Computed values

Within DFT (PBEsol), ordered Mg0.2Zn0.8S [R3m] (at the lattice parameters of MgCd4S5) is found to have a lowest Γ-point phonon frequency excluding acoustic modes (imaginary reported as negative) of 45.00 cm^-1.
In experiments on unstrained GaN (wurtzite, P63mc), the electronic permittivity is 5.35 (high-frequency) and the refractive index is 2.4 (at 555 nm, 300 K). Within r2SCAN meta-GGA, GaN (+3% biaxial strain parallel to (11-20), zero out-of-plane strain) is found to have a lowest Γ-point phonon frequency excluding acoustic modes (imaginary reported as negative) of 142.3 cm^-1, a direction-averaged optical dielectric constant of 5.750 and a zero-frequency electronic refractive index (directional average) of 2.398.